crystal  space group  functional  result
HoHP4O12  P2_1/c  DFT-r2SCAN  electron mass (along b) 0.54 m_e; electron mass (at 7° from the normal to the bc plane) 0.55 m_e; electron mass (at 7° from c) 0.57 m_e
AgBi2InSe5  Cmc2_1  r²SCAN+rVV10  electron mass (along a) 0.18 m_e; electron mass (along c) 0.75 m_e; electron mass (along b) 4.0 m_e
ZnBeTe2  Cm  r²SCAN+rVV10  electron mass (at 4° from c) 0.27 m_e; electron mass (along b) 0.52 m_e; electron mass (at 4° from the normal to the bc plane) 0.90 m_e
Rb3AcSb2O6  P-3m1  DFT-r2SCAN  electron mass (in the ab plane) 0.78 m_e; electron mass (along c) 2.2 m_e
Ba2HfO4  I4/mmm  DFT-r2SCAN  electron mass (in the ab plane) 0.49 m_e; electron mass (along c) 0.78 m_e
NaTl3In2Cl6  C2/m  r²SCAN+rVV10  electron mass (at 17° from [10−1]) 0.31 m_e; electron mass (along b) 0.46 m_e; electron mass (at 14° from [101]) 0.72 m_e
C8H32N4O16P4  P-1  r²SCAN+rVV10  electron mass (at 11° from [111]) 0.64 m_e; electron mass (at 23° from the normal to the ac plane) 0.81 m_e; electron mass (at 18° from [10−1]) 1.1 m_e
SmMn2O5  Pbam  r²SCAN+U  electron mass (along c) 2.0 m_e; electron mass (along a) 26 m_e; electron mass (along b) 33 m_e
CaZrWO6  P-31c  DFT-r2SCAN  electron mass (in the ab plane) 4.3 m_e; electron mass (along c) 5.1 m_e
Sr3Ga2As4  C2/c  r²SCAN+rVV10  electron mass (along b) 0.25 m_e; electron mass (at 15° from c) 0.52 m_e; electron mass (at 15° from the normal to the bc plane) 0.62 m_e
Na2Ni5O10  P-1  r²SCAN+U  electron mass (at 12° from the normal to the bc plane) 5.1 m_e; electron mass (at 11° from [011]) 6.6 m_e; electron mass (at 7° from [01−1]) 12 m_e
calcium metagermanate wollastonite  P-1  DFT-r2SCAN  electron mass (at 10° from the normal to the ab plane) 0.46 m_e; electron mass (at 5° from the normal to the bc plane) 0.47 m_e; electron mass (at 5° from b) 0.48 m_e
Ca3SnTe4  P4/mmm  r²SCAN+rVV10  electron mass (in the ab plane) 0.12 m_e; electron mass (along c) 2.7 m_e
CsRbSiTe3  C2/m  r²SCAN+rVV10  electron mass (along b) 0.67 m_e; electron mass (at 18° from [101]) 0.69 m_e; electron mass (at 3° from [10−1]) 2.5 m_e
RbNaMg2Sb2  P4mm  r²SCAN+rVV10  electron mass (in the ab plane) 0.20 m_e; electron mass (along c) 0.30 m_e
Tb3OsO7  Cmcm  DFT-r2SCAN  electron mass (along c) 0.62 m_e; electron mass (along a) 6.4 m_e; electron mass (along b) 13 m_e
CrSn(BO3)2  P-1  r²SCAN+U  electron mass (at 15° from a) 0.58 m_e; electron mass (at 13° from b) 0.61 m_e; electron mass (at 5° from the normal to the ab plane) 1.2 m_e
potassium trihydrogen selenite (KH3Se2O6)  Pbcn  r²SCAN+rVV10  electron mass (along a) 1.1 m_e; electron mass (along c) 1.4 m_e; electron mass (along b) 1.8 m_e
Cs3BaGe2Br9  P-3m1  r²SCAN+rVV10  electron mass (in the ab plane) 0.55 m_e; electron mass (along c) 0.80 m_e
PrZr3F15  R3m  DFT-r2SCAN  electron mass (in the ab plane) 20 m_e; electron mass (along c) 22 m_e
BaTiSi3O9  P-6c2  DFT-r2SCAN  electron mass (along c) 2.1 m_e
SrMo(PO4)2  P-1  r²SCAN+U  electron mass (at 7° from [110]) 34 m_e
Rb2KAlAs2  Ibam  r²SCAN+rVV10  electron mass (along a) 0.17 m_e; electron mass (along b) 0.21 m_e; electron mass (along c) 0.21 m_e
K4SnBr6  R-3c  r²SCAN+rVV10  electron mass (in the ab plane) 5.9 m_e; electron mass (along c) 1.9 m_e